With HSE, we obtain for a near-interface Si vacancy in HfSiO$_4$/Si(001) (8.6 Å into the Si from interface 1, the upper (001) face of Si against HfSiO4, at a site bonded to 4 Si) (remark: one site in one model; one charge is only metastable; a nearby site is lower; a lower state of another sort isn't counted; this method missed its lab check) an optical (vertical) transition level ε$_{opt}$(+2→+1) above the valence band edge of Si of -0.09 eV, a Franck-Condon shift in the final state of the +2 → +1 charge transition of 0.13 eV, an optical (vertical) transition level ε$_{opt}$(+1→+2) above the valence band edge of Si of -0.36 eV, a Franck-Condon shift in the final state of the +1 → +2 charge transition of 0.13 eV and a configuration-coordinate difference ΔQ between the +2 and +1 charge states of 2.2 amu^½ Å.